Calculated properties

Y4NiAu3 [Pmm2] by r²SCAN → formation energy per atom -0.80 eV atom⁻¹